When BeAl2SiN4 (I-42m) (temperature: 300, grain: 20, mass of: Be, mass: 24.3) is calculated with Boltzmann equation in r2SCAN, with Be's mass set to 24.3, the r2SCAN Boltzmann-transport lattice thermal conductivity κ_lat at room temperature, averaged over x, y and z, with the mass of one element artificially changed is 73.11 W/mK, the r2SCAN Boltzmann-transport lattice thermal conductivity κl along the best-conducting direction at room temperature after mass substitution on one element is 74.53 W/mK, the κ_lat along the lowest-conductivity axis (T = 300 K, BTE, r²SCAN, mass of one atomic species changed) is 72.40 W/mK, the ratio of maximum to minimum directional lattice thermal conductivity at room temperature from the Boltzmann transport equation with r2SCAN and an altered atomic mass for one element is 1.03, the orientationally averaged lattice thermal conductivity κl at room temperature with monoisotopic elements and mass substitution on one species (Peierls–Boltzmann equation, r2SCAN) is 73.51 W/mK and the mean phonon Γ/ω at room temperature (r2SCAN BTE, atomic mass of one species altered) is 0.38 %.
We ran Boltzmann equation in r2SCAN on MnGeO4 (P21/c) (temperature: 300, grain: 20) and found that its mean fractional phonon linewidth at room temperature from r²SCAN Boltzmann transport calculations is 0.84 % and its proportion of κL due to wave-like phonon tunnelling at room temperature (Boltzmann equation, r2SCAN) is 1.09 %.
When La3Mo2O10 (P1) is calculated with r2SCAN+U, the cell volume per atom is 14 A^3/atom.
We ran r2SCAN+rVV10 on In3Se (R-3m) and found that its heat of formation is -0.3 eV/atom.
We ran DFT (r2SCAN) on Lu5Zr2TiN8 (P-3m1) and found that its width of the hyperbolic energy window is 0.00 eV, its CIE 1976 a,b chroma is 12, its L* colour parameter is 61, its a* is 9, its CIE 1976 colour parameter b* is 7 and its smallest principal value of ħω_p is 3.04 eV.
When InSb2S4Cl (C2/m) is calculated with r2SCAN+rVV10, the heat of formation is -0.6 eV/atom.
When wurtzite MgS (P63mc) (temperature: 300, grain: 20) is calculated with r2SCAN+rVV10, the phonon thermal conductivity along the c axis at room temperature from r2SCAN Boltzmann transport calculations is 40.06 W/mK.
We ran r2SCAN+rVV10, from the Fermi surface on Li2IrSi3 (P63/mmc) and found that its ⟨ħω_p⟩ is 4.15 eV.